formula, symmetry, system, method, remark, result
h-BN, P63/mmc, "interstitial H next to interstitial H, at the measured lattice, charge +1, spin 1/2, about Cs symmetry, nucleus: B with 1 H at 1.34 Å and 3 N at 1.46 to 1.56 Å, 1.34 Å from the atom with the most spin", PBEsol on HSE06 geometries, this charge is never the stable one, isotropic ¹¹B hyperfine coupling constant -1.86 MHz; ¹¹B anisotropic hyperfine constant b (A∥ = a + 2b) 10.5 MHz; nuclear quadrupole coupling constant of ¹¹B -1.29 MHz; local spin population from Voronoi analysis 0.052 electrons
α-quartz O2Si, -, "C–B complex (C_O–B_Si), charge -1, spin 1, about C1 symmetry, nucleus: B with 3 O at 1.47 Å and 1 C at 1.59 Å, part of the defect, 1.59 Å from the atom with the most spin", DD-PBE0 on HSE06 geometries, -, isotropic ¹¹B hyperfine coupling constant -21.3 MHz; ¹¹B anisotropic hyperfine constant b (A∥ = a + 2b) 2.10 MHz; nuclear quadrupole coupling constant of ¹¹B -1.06 MHz; local spin population from Voronoi analysis 0.004 electrons
diamond cubic Si, Fd-3m, "B on Si's site next to S on Si's site, charge 0, spin 1/2, about C3v symmetry, nucleus: B with 3 Si at 2.02 Å, part of the defect and with the most spin", PBEsol on HSE06 geometries, probably depends on the cell's size, isotropic ¹¹B hyperfine coupling constant 19.6 MHz; ¹¹B anisotropic hyperfine constant b (A∥ = a + 2b) 8.88 MHz; nuclear quadrupole coupling constant of ¹¹B 3.24 MHz; local spin population from Voronoi analysis 0.173 electrons
GaN, -, "N–B complex (N_i–B_Ga), charge +2, spin 1/2, about Cs symmetry, nucleus: B with 3 N at 1.45 to 1.47 Å, part of the defect, 1.45 Å from the atom with the most spin", HSE06, in a test radical the isotropic part was over 25% off the all-electron value, isotropic ¹¹B hyperfine coupling constant -20.7 MHz; ¹¹B anisotropic hyperfine constant b (A∥ = a + 2b) 2.45 MHz